MACE-MPA-0 (machine-learned potential) run on Cl6LiSrTl (space group P312, trigonal) finished: lowest Γ-point phonon frequency excluding acoustic modes (imaginary reported as negative) = -122.4 cm⁻¹
LDA run on Ge4Pb3Sn (space group P3m1, trigonal) finished: lowest Γ-point phonon frequency excluding acoustic modes (imaginary reported as negative) = 21.62 cm⁻¹
PET-MAD-S 1.6 (machine-learned potential) run on CsRbTe (space group P4/nmm, tetragonal) finished: lowest Γ-point phonon frequency excluding acoustic modes (imaginary reported as negative) = 42.09 cm⁻¹
PET-OMAD-S (machine-learned potential) run on Al3AsIn3P5 (space group P3m1, trigonal) finished: lowest Γ-point phonon frequency excluding acoustic modes (imaginary reported as negative) = 34.60 cm⁻¹, lattice thermal conductivity (κxx + κyy + κzz)/3 at room temperature = 17.50 W/mK, 300 K lattice thermal conductivity (LTC) transverse to the c axis = 21.54 W/mK, lattice thermal conductivity parallel to c (300 K) = 9.425 W/mK, lattice thermal conductivity (κxx + κyy + κzz)/3 at room temperature with one isotope per element = 17.53 W/mK